Computed values

Task: estimate the r2SCAN result for CaAgVO4 in Pnma.
Answer: shear modulus G 33.3 GPa, Young's modulus of elasticity 84.2 GPa, Poisson's ratio σ 0.26, density 4.50 g/cc, bulk modulus −V(∂P/∂V) 57.8 GPa and universal anisotropy 0.60

Task: estimate the r2SCAN result for orthorhombic Ba$_3$Pd$_3$Al intermetallic in Cmcm, No. 63.
Answer: dip position in the reflection spectrum 400 nm and reflectance at the local minimum of the reflection spectrum 38 %

Q: What does r²SCAN+U+rVV10 give for hexagonal BrCl$_3$Cu$_3$ in P6$_3$/m, No. 176?
A: The E$_{form}$ is -0.62 eV/atom.

Q: What does r2SCAN give for rhombohedral magnesium palladium silicide (Mg$_2$Pd$_3$Si) in R$\bar{3}$m, No. 166?
A: The C$_{11}$ is 218 GPa, the C$_{12}$ is 82.3 GPa, the C$_{13}$ is 81.6 GPa, the C$_{33}$ is 253 GPa, the C$_{44}$ is 46.5 GPa and the C$_{14}$ is 11.3 GPa.

Q: What does r2SCAN give for orthorhombic BaCaGa$_2$ intermetallic in Pnma, No. 62?
A: The mean Bader effective charge Q$_B$ of Ba is 1.18 e, the mean Bader effective charge Q$_B$ of Ca is 1.31 e and the mean Bader effective charge Q$_B$ of Ga is -1.25 e.

Task: estimate the r²SCAN+rVV10 result for monoclinic gold hafnium telluride (Au$_2$HfTe$_3$) in P2$_1$/m, No. 11.
Answer: unscreened plasma frequency 0.88 eV, rms Fermi velocity ⟨v_F²⟩^(1/2) 2.51 ×10⁵ m/s, interconnect figure of merit ρλ 181 ×10⁻¹⁶ Ω m², ω$_p$,min 0.56 eV, maximum plasma frequency 1.22 eV and ρλ along the most favorable axis 99.1 ×10⁻¹⁶ Ω m²

Task: estimate the r2SCAN result for tetragonal Ti$_2$AuIn intermetallic in P4/mmm, No. 123.
Answer: net spin moment 0.00 μB/atom

Task: estimate the r²SCAN+rVV10 shifted to the HSE06 gap result for cubic At$_6$Cs$_2$KSc in Fm$\bar{3}$m, No. 225.
Answer: long-wavelength refractive index 1.99, ion-clamped dielectric constant 3.94, index of refraction at 589 nm 2.09, Abbe value 11, photon energy at which the direct absorption coefficient reaches 1 μm⁻¹ 3.29 eV and calculated excess of the optical onset over the energy gap 0.19 eV